{"compound": "CdAu₂SiSeS₂Te", "space_group": "Cm, #8", "method": "DFT-r2SCAN", "effective mass of electrons [m₀]": 0.46}
{"compound": "Mo3Cr", "space_group": "Pm-3n", "method": "DFT (LDA)", "cell volume per atom [Å³ per atom]": 14.2}
{"compound": "Al₂HgSe₂", "space_group": "R3̄m, #166", "method": "DFT-r2SCAN", "effective mass of electrons [m₀]": 0.33}
{"compound": "beta-Mo₂HfO₈", "space_group": "C2/c, #15", "system": "-1.5% uniaxial strain along [100]", "method": "PET-OMat-S (machine-learned potential)", "remark": "without LO-TO splitting", "highest-frequency Γ mode without LO–TO splitting [cm⁻¹]": 954}
{"compound": "NaK₂I₂Br", "space_group": "Immm, #71", "method": "DFT-PBEsol", "effective mass of electrons [m₀]": 0.32}
{"compound": "Cd2PbSiPAs3", "space_group": "P1", "method": "DFT-r2SCAN", "remark": "doubtful: the gap is so narrow that the bands may be inverted", "effective mass of electrons [m₀]": 0.03}
{"compound": "OsScNaH₆", "space_group": "F4̄3m, #216", "method": "DFT-r2SCAN", "effective mass of electrons [m₀]": 0.96}
{"compound": "Ba₂Sb", "space_group": "I4/mmm, #139", "system": "-0.5% uniaxial strain along [110]", "method": "HSE03", "remark": "doubtful", "DOS near EF (about ±0.2 eV) [states/eV per atom]": 0.446}